DFT results

According to DFT (PBEsol), monoclinic Ag2CO3 (-1.6% uniaxial deformation along [010]) has a strain energy per atom of 0.983 meV per atom and a uniaxial normal stress (compression negative) of -1.510 GPa. At the DFT (PBEsol) level, YSc4GaN6 (Cmmm) ((010) plane strained biaxially by +0.8%) shows a strain energy per atom of 1.797 meV per atom and an average of the two in-plane principal stresses (tension taken as positive) of 3.068 GPa. According to PET-OMat-S (machine-learned potential), MnMoO4 (Cmmm) (+0.5% biaxial strain in the (010) plane) has a strain energy per atom of 8.767 meV per atom and an average of the two in-plane principal stresses (tension taken as positive) of 2.336 GPa. According to DFT-LDA, ScGeSe2I (I-4m2) ((001) plane strained biaxially by -2.4%) has a strain energy per atom of 7.569 meV per atom and an average of the two in-plane principal stresses (tension taken as positive) of -1.843 GPa. At the PET-OMat-S (machine-learned potential) level, GaAl2 (P-3m1) ((0001) plane strained biaxially by -1.2%) shows a strain energy per atom of 0.940 meV per atom and an average of the two in-plane principal stresses (tension taken as positive) of -0.794 GPa. At the PET-OMat-S (machine-learned potential) level, CsGaRe2O6 (P4/mmm) ((001) plane strained biaxially by -3%) shows a strain energy per atom of 32.09 meV per atom and an average of the two in-plane principal stresses (tension taken as positive) of -13.27 GPa. According to PBE+D3(BJ), NbW3Se8 (Imm2) ((010) plane strained biaxially by -1%) has a strain energy per atom of 3.003 meV per atom and an average of the two in-plane principal stresses (tension taken as positive) of -2.337 GPa. At the PET-MAD-S 1.6+D3(BJ) (machine-learned potential) level, NaSbBr2Cl2 (Pm) ((100) plane strained biaxially by +3%) shows a strain energy per atom of 5.504 meV per atom and an average of the two in-plane principal stresses (tension taken as positive) of 0.944 GPa. At the SevenNet-0 (machine-learned potential) level, CrTiZrN3 (Imm2) ((001) plane strained biaxially by -1%) shows a strain energy per atom of 2.302 meV per atom and an average of the two in-plane principal stresses (tension taken as positive) of -3.480 GPa. At the GFN1-xTB (tight binding) level, BN (P6_3/mmc) ((0001) plane strained biaxially by -1%) shows a strain energy per atom of 6.387 meV per atom and an average of the two in-plane principal stresses (tension taken as positive) of -11.40 GPa. According to DFT (PBEsol), GaAs ((001) plane strained biaxially by +1.5%) has a strain energy per atom of 3.334 meV per atom and an average of the two in-plane principal stresses (tension taken as positive) of 1.633 GPa. At the MACE-MPA-0+D3(BJ) (machine-learned potential) level, SiO2 (C2/c) (-4.5% uniaxial deformation along [010]) shows a strain energy per atom of 5.170 meV per atom and a uniaxial normal stress (compression negative) of -2.769 GPa. According to PET-OMat-S (machine-learned potential), Co3Pd3In2Bi2 (Pmm2) ((010) plane strained biaxially by -1%) has a strain energy per atom of 2.505 meV per atom and an average of the two in-plane principal stresses (tension taken as positive) of -2.185 GPa. According to DFT-LDA, Ga2InAl2N5 (R3m) ((0001) plane strained biaxially by -1%) has a strain energy per atom of 3.638 meV per atom and an average of the two in-plane principal stresses (tension taken as positive) of -6.299 GPa. According to PET-OMat-S+D3(BJ) (machine-learned potential), InGaSeTe (P-6m2) (+1% equibiaxial strain in (0001), other strain components zero) has a strain energy per atom of 1.593 meV per atom and an average of the two in-plane principal stresses (tension taken as positive) of 0.828 GPa. According to rev-vdW-DF2, PHF2 (P2_12_12_1) (-2.25% equibiaxial strain in (001), other strain components zero) has a strain energy per atom of 1.198 meV per atom and an average of the two in-plane principal stresses (tension taken as positive) of -0.640 GPa. According to PET-OMat-S (machine-learned potential), Ta3VO10 (Pm) ((001) plane strained biaxially by +2.4%) has a strain energy per atom of 12.80 meV per atom and an average of the two in-plane principal stresses (tension taken as positive) of 5.408 GPa. At the PET-MAD-S 1.6 (machine-learned potential) level, W3MoO12 (Pmm2) (+2.25% biaxial strain in the (001) plane) shows a strain energy per atom of 16.47 meV per atom and an average of the two in-plane principal stresses (tension taken as positive) of 8.417 GPa. According to DFT (PBE), ZnO (-2% uniaxial deformation along [0001]) has a strain energy per atom of 2.182 meV per atom and a uniaxial normal stress (compression negative) of -2.683 GPa. At the r2SCAN meta-GGA level, MgGeN2 (P3m1) ((0001) plane strained biaxially by +3%) shows a strain energy per atom of 21.01 meV per atom and an average of the two in-plane principal stresses (tension taken as positive) of 8.836 GPa. At the PET-OMat-S (machine-learned potential) level, InGaAs2 (P3m1) (-1% biaxial strain in the (10-10) plane) shows a strain energy per atom of 1.655 meV per atom and an average of the two in-plane principal stresses (tension taken as positive) of -1.038 GPa. At the r2SCAN+rVV10 level, Ba2TiSnO6 (P4/mmm) ((001) plane strained biaxially by +3%) shows a strain energy per atom of 22.51 meV per atom and an average of the two in-plane principal stresses (tension taken as positive) of 8.902 GPa. At the CHGNet 0.3.0+D3(BJ) (machine-learned potential) level, Bi2Se3 (Pnma) ((100) plane strained biaxially by -2%) shows a strain energy per atom of 2.037 meV per atom and an average of the two in-plane principal stresses (tension taken as positive) of -0.599 GPa. According to PBE+D3(BJ), WMoS3Te (P3m1) ((0001) plane strained biaxially by -1.5%) has a strain energy per atom of 7.340 meV per atom and an average of the two in-plane principal stresses (tension taken as positive) of -4.119 GPa.